r²SCAN run on wurtzite gallium nitride, complex of an interstitial Be atom and a B substitutional on Ga (Beᵢ–B_Ga), charge 0, C1 but nearly Cs symmetry, local vibrational mode: the 9th highest of 13, in a phonon gap (remark: its lab check passed, but had no case like this) finished: harmonic vibrational frequency shift on substituting ¹⁰B for the defect's ¹¹B = 6.9 cm⁻¹
r²SCAN run on hafnium oxide [Pca2₁], complex of a Sc substitutional on Hf and a N substitutional on O (Sc_Hf–N_O), charge +1, at a 3-fold site of O, C1 symmetry, local vibrational mode: the only one, mainly a stretch of O-N (remark: its lab check passed, but had no case like this) finished: harmonic wavenumber shift Δν for ¹⁵N-for-¹⁴N substitution at the defect's nitrogen atom = -16.9 cm⁻¹, change in harmonic vibrational frequency on ¹⁸O labelling of one ¹⁶O lying 1.41 Å from the N of the defect = -23.8 cm⁻¹
r²SCAN run on cubic yttrium oxide [Ia3̄], complex of a Si substitutional on Y and a Si substitutional on Y (Si_Y–Si_Y), charge +2, C1 symmetry, local vibrational mode: the 7th highest of 8, mainly a stretch of O-Si (remark: its lab check passed, but had no case like this) finished: Δω_harm (²⁸Si → ³⁰Si, both defect Si atoms) = -5.2 cm⁻¹, change in harmonic vibrational frequency on ¹⁸O labelling of one ¹⁶O lying 1.69 Å from the Si of the defect = -20.6 cm⁻¹
r²SCAN run on 4H-silicon carbide [P6₃mc], complex of an interstitial F atom and a Mg substitutional on Si (Fᵢ–Mg_Si), 4H polytype, charge +1, C1 but nearly Cs symmetry, local vibrational mode: the 2nd highest of 5, mostly of atoms other than the defect's F and Mg, in a phonon gap (remark: its lab check passed, but had no case like this; the ground state's spin is unsure) finished: ²⁴Mg → ²⁶Mg isotope shift of the harmonic frequency (defect Mg atom substituted) = -0.9 cm⁻¹